DFT results

Compound, Case, Method, Remark, Highest harmonic vibrational frequency of the defect atoms (host fixed) [cm⁻¹], Bader partial charge on that chlorine [e]
substitutional Cl at the O site in amorphous InGaZnO4 quenched at 3 K/ps, "charge -1, as a chloride ion, with two electrons trapped near it, with Cl bonded to Ga at 2.52 Å, Ga at 2.58 Å", r2SCAN, a learned potential made the glass, 242, -0.70